We ran B3LYP-D4/C-PCM on the second transition state in the aqueous cleavage of the Si-O bond of Si(NH2)2(OH)-OSiH3 (a cluster model of silicon oxynitride) by H3PO4 with H3O⁺ (3 further explicit waters, etchant at 1 mol/L, its parts already together, associative path; at this point: H transfer) and found that its Si–O distance to the leaving group is 1.650 Å and its imaginary-mode frequency ν<sub>i</sub> (magnitude) is 464 cm-1.